First-principles data

1. Hg2Os7Hf9Sb2 [No. 99]: r2SCAN+rVV10 total magnetic moment per atom 0.00 μB per atom
2. Hg6B8O15 [Cmcm]: r2SCAN+rVV10 crystallographic density Dx 7.03 g/cm³, formation energy with respect to competing phases 25 meV atom⁻¹, energy of cohesion 5.24 eV atom⁻¹
3. Pt7Co9Lu2 [No. 123]: DFT (PBEsol) (remark: the magnetic order is undecided) total magnetic moment per atom 0.90 μB per atom
4. rutile germanium dioxide [No. 136]: hybrid DFT (HSE06) calculated band gap 3.74 eV [experiment: optical gap 5.35 eV (rutile, direct-allowed transition)]
5. NiMn2FeO6 [P1], transition: Curie: r2SCAN linear response, mean field TC^MFA (linear response) 759 K
6. AcLuO3 [No. 167]: hybrid DFT (HSE06) calculated band gap 5.26 eV
7. RhP3H6 [No. 167]: DFT (r2SCAN) crystallographic density Dx 3.38 g/cm³, formation energy with respect to competing phases 141 meV atom⁻¹, energy of cohesion 3.09 eV atom⁻¹
8. CrKSe2 [No. 166]: DFT (r2SCAN) ΔHf -1.13 eV atom⁻¹